First-principles data

compound	system	theory	remark	(+1/-1) charge transition level above the VBM of 4H-SiC [eV]
interstitial H near the interface of nitrided SiO2 on 4H-SiC(11-20)	within amorphous SiO2, 5.5 Å off interface 1, attached to 1 O in charge state q = +1, to 1 Si in charge state q = -1	TASK	one site in one model; its depth differs with its charge; the same calculation in HSE06 missed its lab check	1.46